DFT results

Q: What does PET-OMAD-S (machine-learned potential) give for BaMgAgGa intermetallic [R3m] (+1.2% [0001] uniaxial strain)?
A: The strain energy is 0.441 meV atom⁻¹ and the uniaxial stress σ (positive in tension) is 0.446 GPa.

Q: What does HSEsol give for Ru2TiNiAl4 [P4mm]?
A: The electronic DOS in a window of about ±0.2 eV centered on the Fermi energy is 0.314 states/eV per atom.

Q: What does LAK give for tantalum disilicide [Pnma] (at the lattice parameters of MoSi2)?
A: The R at 589 nm is 38.31 %, the real part of the complex refractive index at 589 nm is 3.204, the absorption index k at 589 nm is 1.761, the real part of the complex refractive index at 193 nm is 2.728 and the absorption index k at 193 nm is 3.182.
As measured, unstrained TaSi2 (P6222) has a refractive index of 3.607.

Task: estimate the DFT (r2SCAN) result for zirconium vanadium nickel germanide (Zr2VNiGe2) [P-4m2] (remark: doubtful).
Answer: E_f -0.69 eV atom⁻¹